Q: What does optB88-vdW give for AsK4Li2P (Amm2) (-3% biaxial strain parallel to (001))?
A: The total energy per atom referenced to zero strain is 6.754 meV per atom and the ⟨σ_∥⟩ (tension positive) is -1.315 GPa.

Task: estimate the HSE06@PBE result for In3Al5Sb8 (P3m1).
Answer: computed band gap 0.88 eV

Q: What does HSE06 hybrid DFT give for AlB3P4 (P-43m) (+4.5% [111] uniaxial strain, lateral dimensions fixed)?
A: The computed minimum direct band gap is 1.381 eV.

Task: estimate the SCAN result for AsGa3PSb (P3m1) (lattice parameters set to In3SbPAs values).
Answer: computed band gap 0.00 eV

Q: What does DFT (PBEsol) give for CoGe3Ni3Si (Pm)?
A: The density of states N(E) averaged over approximately E_F ± 0.2 eV is 0.297 states/eV per atom.

Task: estimate the PET-OMAD-S (machine-learned potential) result for Al3Cu3Ru4 (C2/m) ((001) plane strained biaxially by +3%, remaining dimensions unchanged).
Answer: total energy per atom referenced to zero strain 26.40 meV per atom and ⟨σ_∥⟩ (tension positive) 10.21 GPa

Task: estimate the GW (G0W0@PBE) result for ScInN2 (P4/mmm).
Answer: computed band gap 0.86 eV

Task: estimate the DFT (PBEsol) result for Al2NP (P3m1).
Answer: Hill shear modulus 45.04 GPa, Hill Young's modulus E_H 119.7 GPa, stiffness matrix element C11 163.2 GPa, stiffness matrix element C12 103.0 GPa, stiffness matrix element C13 67.49 GPa and stiffness matrix element C33 255.3 GPa

Task: estimate the PBE0 result for ZnO (F-43m).
Answer: computed band gap 2.98 eV
Experiment gives ZnO (F-43m) a band gap of 3.27 eV (zinc blende).

Q: What does DFT (PBEsol) give for GePb (F-43m)?
A: The average volume per atom is 31.4 Å^3/atom.

Task: estimate the HSE06@PBE result for ordered Si2.5Ge0.5N4 (Pm) (-1.5% biaxial strain parallel to (001)).
Answer: computed minimum direct band gap 5.702 eV

Q: What does EAM (force field) give for Fe3Ni2 (Fmmm) (+1% biaxial strain parallel to (001))?
A: The average volume per atom is 11.4 Å^3/atom.